DFT results

PBEsol+D3(BJ) run on CuAl2AsSe2 [I-4m2], (100) surface plane, 3.9 Å film finished: E_vac − E_CBM = 3.73 eV
HSE06 hybrid DFT run on BaZnSe2 [P4_2/m], (101) surface plane, 4.3 Å film finished: E_vac − E_CBM = 2.63 eV
HISS run on RbNa2NiO2 [I4/mmm], (100) surface plane, 4.6 Å film (remark: doubtful: this k-mesh is coarse for a metal) finished: E_vac − E_CBM = 1.45 eV
HISS run on VSnS4 [C2/m], 2D sheet, 1 layer (remark: doubtful) finished: E_vac − E_CBM = 6.19 eV
DFT-LDA run on Na2CuF4 [P2_1/c], (010) surface plane, 4.6 Å film finished: E_vac − E_CBM = 4.83 eV
r2SCAN meta-GGA run on tribarium tungstate (Ba3WO6) [C2/m], (010) surface plane, 6.1 Å film finished: E_vac − E_CBM = 1.42 eV
GGA-PBEsol run on Pb3Sn2Se2Te3 [C2/m], (100) surface plane, 19.1 Å film finished: E_vac − E_CBM = 4.16 eV
rVV10 run on TiMo2S6 [Cm], 2D sheet, 1 layer finished: E_vac − E_CBM = 6.10 eV
SOGGA run on La2LuScO6 [P3m1], (11-20) surface plane, 3.7 Å film finished: E_vac − E_CBM = 1.26 eV
r²SCAN+rVV10 run on HfZrS3Se [C2/m], 2D sheet, 1 layer finished: E_vac − E_CBM = 5.24 eV
HSE06 hybrid DFT run on In2Al3P4Sb [Cm], (010) surface plane, 8.2 Å film finished: E_vac − E_CBM = 3.94 eV
r2SCAN meta-GGA run on CsH2I [Pmmn], (100) surface plane, 10.8 Å film finished: E_vac − E_CBM = 0.82 eV
DFT-LDA run on CrSeBr [P3m1], sheet, 1 layer (remark: doubtful) finished: E_vac − E_CBM = 4.34 eV
TM run on Mg2CdZnSe4 [I-42m], (100) surface plane, 14.8 Å film finished: E_vac − E_CBM = 5.20 eV
HSE06 hybrid DFT run on RhAl3S6 [R-3], (11-20) surface plane, 9.0 Å film finished: E_vac − E_CBM = 5.54 eV
GGA-PBEsol run on Sr3SSe2 [P-3m1], (11-20) surface, 4.3 Å film finished: E_vac − E_CBM = 2.08 eV
GGA-PBEsol run on Hg2Zn3S2Te3 [Imm2], (100) surface plane, 8.4 Å film finished: E_vac − E_CBM = 4.31 eV
rVV10 run on YGaN2 [P3m1], (11-20) surface plane, 3.5 Å film finished: E_vac − E_CBM = 2.36 eV
TPSS run on orthorhombic lead chloride, (100) surface plane, 7.7 Å film finished: E_vac − E_CBM = 2.94 eV
EV93 run on TiSn4S9Se [Cm], sheet, 2 layers finished: E_vac − E_CBM = 5.28 eV
GGA-PBEsol run on InGa2AlP4 [P3m1], (11-20) surface plane, 3.9 Å film finished: E_vac − E_CBM = 3.85 eV
r2SCAN meta-GGA run on strontium nickelate (SrNiO3) [P6_3mc], (10-10) surface plane, 4.6 Å film finished: E_vac − E_CBM = 2.65 eV
rSCAN run on MgHgO2 [C2/c], (001) surface plane, 10.7 Å film finished: E_vac − E_CBM = 3.46 eV
HISS run on Ba4CaTe5, film with its surfaces parallel to the (11-20) planes, about 10 Å thick ({110} on the underlying cubic axes) finished: E_vac − E_CBM = 2.25 eV